Computed values

At the r²SCAN level, the nitrogen-sulfur pair (N_O–S_O) in baddeleyite-type HfO2 (charge state +1, at the O site coordinated by 3 Hf at 2.04–2.14 Å) (remark: such values missed their lab check) shows an initial-state O 1s core-level binding energy shift relative to the pristine crystal for an atom 2.6 Å from the defect center of 0.24 eV, an initial-state O 1s BE shift vs. pristine bulk (one atom at 2.7 Å from the defect center, lower-valued of 2 distinct environments there) of 0.06 eV, an initial-state O 1s core-level binding energy shift relative to the pristine crystal for an atom 2.7 Å from the defect center (higher value of 2 inequivalent site types at that distance) of 0.24 eV, an initial-state O 1s core-level binding energy shift relative to the pristine crystal for an atom 2.9 Å from the defect center of 0.47 eV, an initial-state O 1s BE shift vs. pristine bulk (one atom at 3.1 Å from the defect center, lower-valued of 2 distinct environments there) of 0.05 eV and an initial-state O 1s core-level binding energy shift relative to the pristine crystal for an atom 3.1 Å from the defect center (higher value of 2 inequivalent site types at that distance) of 0.15 eV.